DFT results

## (110) tetragonal ordered ZnSe₀.₅Te₀.₅ surface [I4̄2d, #122], film thickness 6.2 Å
N12-SX results
electron affinity: 3.10 eV

## (100) orthorhombic In₂STe₂ surface [Imm2, #44], film thickness 8.7 Å
DFT-HSE06 results
electron affinity: 3.80 eV

## (001) orthorhombic MgB₂C₂ surface [Pnnm, #58], film thickness 5.5 Å
DFT-HSE06 results
electron affinity: 3.51 eV

## (010) monoclinic InYSe₃ surface [P2₁/m, #11], film thickness 8.3 Å
DFT-PBEsol results
electron affinity: 4.36 eV

## gallium(II) bromide (GaBr₂), (001)-cut slab, ca. 10 Å thick, outermost bromine exchanged for chlorine
r2SCAN+rVV10 results
electron affinity: 3.60 eV

## (112̄0) rhombohedral CaSrNF surface [R3m, #160], film thickness 9.0 Å
sX-LDA results
electron affinity: 1.98 eV

## monoclinic GeSSe [P2₁/c, #14], isolated sheet, 2 monolayers
r2SCAN+D3(BJ) results
electron affinity: 3.95 eV

## (100) monoclinic ZnNaCsS₂ surface [C2/c, #15], film thickness 10.0 Å
DFT-r2SCAN results
electron affinity: 2.67 eV

## AgZn2GaO4 [I-42m], (100) surface, 7.2 Å film
DFT-HSE06 results
electron affinity: 5.57 eV

## SrZrO3 [C2/c], (001) surface, 8.3 Å film
HLE16 results
electron affinity: 2.59 eV

## (001) orthorhombic BFO surface, film thickness 10.7 Å
DFT-HSE06 results
remark: not the ground state; doubtful
electron affinity: 3.24 eV

## (001) monoclinic AgPdF₄ surface [P2₁/c, #14], film thickness 11.2 Å
WC results
electron affinity: 6.42 eV